First-principles data

When Au<sub>2</sub>CdPbS<sub>2</sub>Se<sub>2</sub> (Fmm2, no. 42) is calculated with vdW-DF3-opt1 (remark: doubtful: it includes the strain energy of another functional's geometry), the enthalpy of formation is -0.15 eV/atom.
We ran PBEsol on Mg<sub>2</sub>SiO<sub>4</sub> (Cmc2<sub>1</sub>, no. 36) (at 15 GPa) and found that its calculated smallest valence-to-conduction band gap at the same k-point is 5.456 eV. As measured, Mg2SiO4 (forsterite, Pnma) at ambient pressure has a band gap of 8.8 eV.
We ran HSE06 on Cs<sub>2</sub>AgCl<sub>7</sub> (I4/mmm, no. 139) (under uniaxial strain of +2.4% in the [001] direction) and found that its calculated smallest valence-to-conduction band gap at the same k-point is 1.867 eV.
When Cr<sub>3</sub>S<sub>2</sub> (I4/mmm, no. 139) is calculated with rVV10, the density of states N(E) averaged over approximately E<sub>F</sub> ± 0.2 eV is 1.248 states/eV per atom, the isotropic shear modulus μ (Hill approximation) is 29.10 GPa, the Hill-averaged Young's modulus is 77.42 GPa, the elastic stiffness c11 is 230.6 GPa, the elastic stiffness c12 is 59.85 GPa and the elastic stiffness c13 is 29.10 GPa.
We ran WC on InSe (Pnnm) (remark: doubtful: it relaxed to a cell whose proportions differ from the given one's by over 8%) and found that its enthalpy of formation is -0.52 eV/atom. Measurements on InSe (phase not stated) find a formation enthalpy of -0.607 eV/atom (298 K).
We ran r2SCAN+SOC on NbRhPtZn (I-4m2) and found that its density of states N(E) averaged over approximately E<sub>F</sub> ± 0.2 eV is 0.365 states/eV per atom and its mean Fermi velocity ⟨v<sub>F</sub>⟩ is 3.191 10⁵ m/s.
When SrCaNBr (P-3m1, no. 164) is calculated with SG4 (remark: without LO-TO splitting), the highest phonon wavenumber at q = 0 (without LO–TO splitting) is 458 cm⁻¹.
When TaRu<sub>3</sub> (P6<sub>3</sub>/mmc, no. 194) is calculated with vdW-DF-C09, the density of states N(E) averaged over approximately E<sub>F</sub> ± 0.2 eV is 1.249 states/eV per atom.
When B<sub>4</sub>PAsSb<sub>2</sub> (Amm2, no. 38) is calculated with PBEsol (remark: without LO-TO splitting), the highest phonon wavenumber at q = 0 (without LO–TO splitting) is 692 cm⁻¹.
We ran MVS on CdAlSbTe (Cm, no. 8) and found that its calculated VBM–CBM gap is 2.32 eV.
When LiCaRuGa<sub>3</sub> (R3m, no. 160) is calculated with r2SCAN, the ρ<sub>calc</sub> is 5.645 g cm⁻³, the mean nearest-neighbor separation is 2.700 Å, the average distance from Ca to its 16 nearest neighbors is 3.147 Å and the average distance from Li to its 16 nearest neighbors is 3.145 Å.
When BaCaZnTe3 (Cmcm) is calculated with r2SCAN, the longest Zn bond length in the first coordination shell is 2.772 Å.
When Ba<sub>2</sub>LaFeO<sub>6</sub> (Fm-3m, no. 225) (at the lattice parameters of Ba<sub>2</sub>ScFeO<sub>6</sub>) is calculated with LAK, the largest on-site spin moment is 2.688 Bohr magnetons.
When ordered Hg<sub>0.2</sub>Zn<sub>0.8</sub>S<sub>0.2</sub>Te<sub>0.8</sub> (I-4, no. 82) is calculated with MACE-MPA-0 (machine-learned potential), the enthalpy of formation is -0.46 eV/atom.
We ran PET-OMat-S (machine-learned potential) on ordered Hg<sub>0.5</sub>Zn<sub>0.5</sub>S<sub>0.25</sub>Te<sub>0.75</sub> (Pm, no. 6) (at 4 GPa) (remark: without LO-TO splitting) and found that its highest phonon wavenumber at q = 0 (without LO–TO splitting) is 256 cm⁻¹.
We ran r2SCAN+D3(BJ)-ATM on CdAlNO (Pmc2<sub>1</sub>, no. 26) (at the lattice parameters of ZnAlNO) and found that its ε<sub>s</sub> is 7.6.